Simulation summary

According to LAK, MoTaN (P4/nmm) (r2SCAN structure) (remark: the lattice has imaginary phonons at 295 K in one or more functionals) has a mean Fermi velocity v$_{F}$ of 8.16 ×10⁵ m/s.

According to DFT-HSE06, Ag$_{3}$Sb (Pmmn) (r2SCAN structure, axes a < c < b) has a mean Fermi velocity v$_{F}$ of 7.24 ×10⁵ m/s.